Calculated properties

Task: estimate the r2SCAN result for CsPbO6I [P312].
Answer: ΔE_f -0.9 eV atom⁻¹

Q: What does r2SCAN-L give for Hf2S (dihafnium sulfide) [P-3m1]?
A: The ΔE_f is -1.1 eV atom⁻¹.

Task: estimate the HSE06 result for SnCu2BeTe4 [I-42m].
Answer: cell volume per atom 27 Å^3/atom

Task: estimate the r2SCAN+SOC result for RhZrTi4 [P4/mmm].
Answer: ΔE_f -0.3 eV atom⁻¹

Task: estimate the HSE06 result for Na2LiMoF6 [Fm-3m].
Answer: ρ_calc 3.403 g/cm3, average nearest-neighbor distance ⟨d_NN⟩ 2.151 Å, a 8.005 Å and ⟨d⟩ from the Na site to its 12 NNs 2.830 Å

Q: What does r2SCAN give for Ag3H2F [I4/mmm] (remark: without LO-TO splitting)?
A: The highest-frequency Γ mode without LO–TO splitting is 1605 cm^-1.

Q: What does rSCAN give for PdPtMg2 [I4/mmm] (remark: doubtful: it includes the strain energy of another functional's geometry)?
A: The ΔE_f is -0.8 eV atom⁻¹.

Task: estimate the PBEsol result for D03 WTa3 [Fm-3m].
Answer: room-temperature resistivity 9 μΩ·cm

Q: What does PBEsol give for CaTi2Ir3 [P4/mmm]?
A: The average DOS within approximately ±0.4 eV of the Fermi level is 0.603 states/eV per atom.

Q: What does rVV10 give for Zr2Hf3S6Se4 [P3m1]?
A: The cell volume per atom is 24 Å^3/atom.

Q: What does r2SCAN give for SnMn2 [I4/mmm] (remark: doubtful)?
A: The lowest optical-branch frequency at the BZ center (negative for an imaginary mode) is 143.0 cm^-1.

Q: What does HSE06 give for TaZrMg2N4 [P2/m]?
A: The average DOS within approximately ±0.2 eV of the Fermi level is 0.168 states/eV per atom.